We ran vdW-DF3-opt1 on a (100)-oriented surface of NbPd$_{7}$ (space group I4/mmm, tetragonal) (7.8 Å slab) and found that its electron work function is 5.11 eV. We ran HSE12 on a (100)-oriented surface of stannite Cu$_{2}$HgSiTe$_{4}$ (space group I$\bar{4}$2m, tetragonal) (12.2 Å slab) and found that its computed E$_{gap}$ is 0.50 eV.